## orthorhombic LiHTe [#40]
r²SCAN results
heat of formation: -0.50 eV/atom

## rhombohedral Al7P2As3Sb2 [#160]
PET-MAD-S 1.6 (machine-learned potential) results
heat of formation: -0.50 eV/atom

## monoclinic BiSbAlS4I [#8]
rVV10 results
heat of formation: -0.72 eV/atom

## hexagonal LiCuZn2 [#194]
HSE results
remark: doubtful: it includes the strain energy of another functional's geometry
heat of formation: -0.03 eV/atom

## Mg5CdO6 [P-3m1]
HSE results
remark: doubtful: it includes the strain energy of another functional's geometry
heat of formation: -2.47 eV/atom

## cubic MgZrCuAg [#216]
mBEEF results
heat of formation: -0.22 eV/atom

## tetragonal BaCaBiF [#129]
GGA-PBEsol results
heat of formation: -2.00 eV/atom

## tetragonal Zr2CuAl2 [#127]
HSE results
remark: doubtful: it includes the strain energy of another functional's geometry
heat of formation: -0.42 eV/atom

## rhombohedral In7NP3As3 [#160]
WC results
remark: doubtful: it includes the strain energy of another functional's geometry
heat of formation: -0.11 eV/atom

## trigonal ordered In0.5Ga0.25Al0.25Sb [#156]
PET-OMAD-S (machine-learned potential) results
heat of formation: -0.08 eV/atom

## ZrW2SSe5 [Cm]
HSE results
remark: doubtful: it includes the strain energy of another functional's geometry
heat of formation: -0.79 eV/atom

## rhombohedral LaNiGe2 [#166]
GGA-PBEsol results
heat of formation: -0.74 eV/atom

## orthorhombic PbZn2Te3 [#44]
GAM results
heat of formation: -0.26 eV/atom

## orthorhombic ordered Sr2Si0.5Ge0.5O4 [#22]
MACE-MPA-0 (machine-learned potential) results
heat of formation: -2.91 eV/atom

## trigonal RbNaZrF6 [#149]
r²SCAN results
heat of formation: -3.63 eV/atom

## orthorhombic Ag2CuSnS4 [#42]
BEEF-vdW results
heat of formation: -0.26 eV/atom

## triclinic As2TeSeCl2 [#2]
DFT-LDA results
remark: doubtful: it includes the strain energy of another functional's geometry
heat of formation: -0.38 eV/atom

## CsAlTe2 [C2/c]
GGA-PBEsol results
heat of formation: -0.81 eV/atom

## NbMo4Pt2Al [P-4m2]
r²SCAN results
heat of formation: -0.25 eV/atom

## trigonal ordered Zn0.5Hg0.5Te [#156]
SevenNet-l3i5+D3(BJ) (machine-learned potential) results
heat of formation: -0.23 eV/atom

## rhombohedral Rb4ZnP2 [#166]
GGA-PBEsol results
heat of formation: -0.36 eV/atom

## rhombohedral ordered In0.5GaAl0.5O3 [#148]
TM results
remark: doubtful: it includes the strain energy of another functional's geometry
heat of formation: -2.12 eV/atom

## hexagonal BaAl2Sn3 [#191]
r²SCAN+SOC results
heat of formation: -0.11 eV/atom

## rhombohedral Ta2V3Fe [#166]
r²SCAN+rVV10 results
heat of formation: -0.15 eV/atom